Calculated properties

## polar o-HfO$_{2}$ with 6.25% of the cations replaced by Sc and 1.56% of the O sites left vacant as compensation, (111) film with ε$_{xx}$ = ε$_{yy}$ = +1% in the film plane, one Hf$_{30}$Sc$_{2}$O$_{63}$ SQS supercell, homogeneous reversal, former spacer layers carrying the polarization afterwards and former polar layers acting as spacers
LDA results
remark: not checked against measurements
energy of the switched state referenced to the as-built state, dopants staying on the same sites: 10.7 meV per formula unit
ferroelectric polarization P$_{s}$ along c, half of the total reversal 2P_s: 50.6 μC cm⁻²